When LaZnInGa2 (space group Imm2, no. 44) (using the LaAuInGa2 cell parameters) is calculated with DFT-HSE06, the density of states within about 0.2 eV of the Fermi energy is 0.228 states/eV per atom. When A15 Ti3Pt (+1.5% [001]/[110] shear strain) is calculated with revTPSS, the density of states within about 0.2 eV of the Fermi energy is 1.240 states/eV per atom. When ordered Si0.5Ge0.125Sn0.375 (space group Cmm2, no. 35) (+3% (001) biaxial strain) is calculated with DFT-r2SCAN, the density of states within about 0.2 eV of the Fermi energy is 0.017 states/eV per atom, the total energy per atom referenced to zero strain is 16.19 meV atom⁻¹ and the average in-plane normal stress (+ tensile, − compressive) is 3.252 GPa. When Ge5Si2C (space group P3m1, no. 156) (uniaxial [11-20] strain of +1.5%) is calculated with SCAN, the density of states within about 0.2 eV of the Fermi energy is 0.065 states/eV per atom.